First-principles data

When AlInB2N4 (Pm, #6) is calculated with r²SCAN, the calculated smallest valence-to-conduction band gap at the same k-point is 2.620 eV.
We ran r²SCAN on Ga4InMgO8 (F-43m, #216) and found that its lowest zone-center optical phonon frequency (negative if imaginary) is 129.9 cm-1.